crystal & space group & case & theory & remark & result \\
\hline
orthorhombic Mg-Ni-In compound MgNiIn(1 0 1) surface & Fddd, no. 70 & without spin polarization & DFT-PBEsol & - & surface energy γ 1.18 J/m² \\
orthorhombic K₃S₃SbSe(0 1 0) surface & Cmc2₁, no. 36 & - & DFT (r2SCAN) & - & surface energy γ 0.23 J/m² \\
Ba2(O2)F2 & C2/m & - & DFT (r2SCAN) & - & formation energy per atom -3.12 eV atom⁻¹ \\
cubic ordered Hf₀.₇₅Zr₀.₂₅N & Pm-3m, no. 221 & - & DFT (r2SCAN) & - & shear modulus 165 GPa; elastic modulus 413 GPa \\
ScTaN2 & R-3m & - & DFT (r2SCAN) & - & average volume per atom 10.8 A^3/atom \\
orthorhombic diruthenium phosphide (Ru₂P) & Pnma, no. 62 & - & DFT (r2SCAN) & - & formation energy per atom -0.45 eV atom⁻¹ \\
claudetite II (arsenic(III) oxide) & P2₁/c, no. 14 & (0 1 0) slab & the study of adsorption in HSE06+D4 (starting from r2SCAN+U's structures) & - & energy of adsorption of CO from the D4-corrected HSE06 hybrid functional -0.13 eV \\
trigonal Ge₈O₄₈Te₇WZn₈ & P312, no. 149 & - & r2SCANh & - & average volume per atom 10.7 A^3/atom \\
trigonal K-Mg-Al compound KMg₃Al₈(0001) surface & P3m1, no. 156 & - & RPBE & on the first side of (0001), nearest to Al and Mg & activation barrier E_a for dissociating gaseous H₂ on the surface, calculated with the RPBE functional 0.83 eV; DFT-RPBE transition state energy for dissociative chemisorption of H₂ 0.83 eV; dissociative chemisorption energy of H₂ with fragments on neighbouring sites at the RPBE level 0.14 eV \\
hexagonal Zr-Mn-Bi compound Zr₆MnBi₂(10-10) surface & P-62m, no. 189 & - & DFT (r2SCAN) & - & surface energy γ 1.23 J/m² \\
Y7Cu16RhO32 & C2 & - & r2SCAN+U & - & compression modulus 172 GPa \\
monoclinic As₃NSn₂Zn₂ & C2, no. 5 & C interstitial (Cᵢ) & DFT (r2SCAN) & - & interstitial carbon binding energy -2.14 eV; volume occupied by a single inserted C atom 25.7 Å^3; change in total magnetization of the cell upon insertion of one C atom 0.00 μ_B \\